Simulation summary

| Formula | Space group | Case | Theory | Remark | Result |
|---|---|---|---|---|---|
| Hf5Pt3 | P63/mcm | neutral Hf vacancy (5-fold site), 32-atom cell, Hf-rich | MS-PBEl | doubtful: it includes the strain energy of another functional's geometry | ΔEf 3.53 eV |
| NbVSi(001) surface | Pnma, orthorhombic | 15.7 Å film | hybrid DFT (HSE06) | - | computed energy gap 0.00 eV |
| HfSHBr | - | Nb(Hf) in a sheet, 1 in 9 | TASK | - | total magnetization of the cell 1 μ_B; max. atomic spin moment ms 0.799 μ_B |
| GeSi13 | R3 | Sn substituting for Si (site 2 of 5), 1 in 39 | DFT (r2SCAN) | - | a 10.26 Å; c 9.491 Å; doped-site bond distance d_avg, averaged over the 4 nearest neighbours 2.546 Å; volume change per atom 1.355 % |
| TaWS3Se | Cm, monoclinic | isolated sheet, 3 layers | rVV10 | doubtful | vacuum work function 5.96 eV |
| AuCu2Sn4 | R-3m, rhombohedral | - | PET-OMat-S (machine-learned potential) | - | ΔEf -0.07 eV per atom |
| Pd5AuAg2 | Pbam, orthorhombic | V(Ag)×, 32-atom cell, from the pure elements | MS-PBEl | doubtful: it includes the strain energy of another functional's geometry | ΔEf 1.56 eV |
| SrSi6 | Cmcm, orthorhombic | Al(Si) (site 2 of 3), 1 in 36 | DFT (PBEsol) | - | D(E) averaged from about 0.4 eV below to about 0.4 eV above EF 0.265 states/eV per atom |